KHC2O4 in P2_1/c by r²SCAN+rVV10 -> B0 27 GPa
In4Sb3Se in I-42m by r²SCAN+rVV10 -> elastic modulus c11 55.0 GPa, elastic modulus c12 37.2 GPa, elastic modulus c13 35.5 GPa, elastic modulus c33 49.7 GPa, elastic modulus c44 12.0 GPa, elastic modulus c66 9.5 GPa
SrLa2Ag3 in P4/mmm by DFT (r2SCAN) -> number of 5d electrons per lanthanum atom in filled states 2.4, DOS-weighted average of E − EF over occupied La 5d states -1.69 eV, number of 4f electrons per lanthanum atom in filled states 0.1, DOS-weighted average of E − EF over occupied La 4f states -1.58 eV, number of 4d electrons per silver atom in filled states 9.8, DOS-weighted average of E − EF over occupied Ag 4d states -4.99 eV
Ac2ZnRhO6 in P2_1/c by DFT (r2SCAN) -> average QTAIM charge of Zn 1.39 e, average QTAIM charge of Rh 1.55 e, average QTAIM charge of Ac 2.29 e, average QTAIM charge of O -1.25 e
HfTe5 in Cm by r²SCAN+rVV10 -> electron effective mass along the b axis 0.10 m₀, conduction-band effective mass along a 0.13 m₀, conduction-band effective mass normal to the (001) plane 1.1 m₀
RbCuIrCl6 in C2, 193Ir Mössbauer spectrum by r²SCAN+rVV10 -> iridium isomer shift referenced to metallic iridium -1.81 mm/s
MgV3O6 in P1 by r²SCAN+U shifted to the HSE06 gap -> long-wavelength limit of the optical refractive index n∞ 2.43, high-frequency dielectric constant 5.91, index of refraction at 589 nm 2.95, optical anisotropy Δn in the long-wavelength limit 0.543, Δn at 589 nm 1.000, energy at which direct absorption first reaches 1 per micrometre 1.96 eV
Rh4CuIn3 in P4/mmm by DFT (r2SCAN) -> shear modulus 71.8 GPa, E 190 GPa, Poisson's ratio 0.32, volumetric mass density 11 g/cm^3, hydrostatic bulk modulus 178 GPa, universal elastic anisotropy index 0.83
LiTiP2O7 in P2_1 by r²SCAN+U -> B0 68 GPa
AgTi2(PO4)3 in R-3c by r²SCAN shifted to the HSE06 gap -> long-wavelength limit of the optical refractive index n∞ 1.86, high-frequency dielectric constant 3.44, index of refraction at 589 nm 1.91, optical anisotropy Δn in the long-wavelength limit 0.047, Δn at 589 nm 0.057, Abbe number 21
EuAl2Cl8 in P2/c by hybrid DFT (HSE06) -> calculated Eg 4.00 eV
Ba3Mg4Au4 in I-43m by DFT (r2SCAN) -> calculated fundamental gap including spin–orbit effects 0.00 eV
YSc4Zn5 in P4/mmm by DFT (r2SCAN) -> orbital-resolved DOS at EF for Y 4d (eV⁻¹ per Y atom) 1.34, orbital-resolved DOS at EF for Sc 3d (eV⁻¹ per Sc atom) 1.24, orbital-resolved DOS at EF for Zn 3d (eV⁻¹ per Zn atom) 0.021
Cs4AuHCl2 in P2/m by r²SCAN+rVV10 -> volume per atom 40.7 Å³ per atom
EuCrO4(OH) in P2_1/c by DFT (r2SCAN) -> average atomic basin volume of europium from Bader analysis 14.7 Å³, average atomic basin volume of chromium from Bader analysis 7.1 Å³, average atomic basin volume of oxygen from Bader analysis 15.1 Å³, average atomic basin volume of hydrogen from Bader analysis 2.6 Å³
NbSeO5 in P1 by r²SCAN+SOC -> r2SCAN band gap with spin-orbit coupling 3.16 eV